r2SCAN meta-GGA gives the complex formed by a nitrogen atom occupying a carbon lattice site and the silicon vacancy in 4H-carborundum in P63mc, #186 (hexagonal C site plus cubic (k) Si site, M(q = -1) = 2 μ_B, M(q = -2) = 1 μ_B) (remark: such barriers missed their lab check, and real ones can be far lower) an activation barrier for capture of an electron at charge -1, Marcus model of 0.13 eV.
r2SCAN meta-GGA predicts that a tungsten atom occupying an aluminum lattice site in sapphire (aluminum(III) oxide) (spin state with total moment 0 μB for defect charge -3 and 1 μB for defect charge -4) (remark: one charge is never the lowest (negative U); a lower electronic state was found; an unsure charge correction; other motions may carry the capture; one vibration describes it poorly; a lower state was found; from an extrapolated curve; such barriers missed their lab check, and real ones can be far lower) has a Marcus barrier for hole capture in charge state -4 of 1.80 eV.
HSE06 hybrid DFT gives Hf on Si's site next to a vacancy of N in beta-Si3N4 in P63/m (on the N site with 3 Si neighbours at a mean 1.73 Å, net spin 0 μB at charge +3 and 1 μB at charge +2, in a metastable form at charge +2) (remark: one charge is never the lowest (negative U); one vibration describes it poorly; such barriers missed their lab check, and real ones can be far lower) an activation barrier for capture of an electron at charge +3, Marcus model of 1.85 eV, a classical h⁺ capture barrier (CCD curve crossing, q_initial = +2) of 0.27 eV and a Marcus barrier for hole capture in charge state +2 of 0.22 eV.
HSE06 hybrid DFT gives the complex formed by a zinc atom occupying a gallium lattice site and an interstitial hydrogen atom in β-gallium sesquioxide in C2/m, #12 (at the Ga site with 4 O neighbors (average distance 1.84 Å), spin moment 1 μB in the +1 charge state and 0 μB in the 0 charge state) (remark: from an extrapolated curve; such barriers missed their lab check, and real ones can be far lower) an activation barrier for capture of an electron at charge +1, Marcus model of 1.21 eV.
DD-r²SCAN predicts that the complex formed by a beryllium atom occupying a gallium lattice site and the arsenic vacancy in gallium monoarsenide (total magnetization 1 μB (charge +1) and 0 μB (charge 0), defect in a metastable atomic configuration at charges +1 and 0) (remark: one charge is never the lowest (negative U); one vibration describes it poorly; from an extrapolated curve; such barriers missed their lab check, and real ones can be far lower) has a Marcus barrier for hole capture in charge state 0 of 0.11 eV.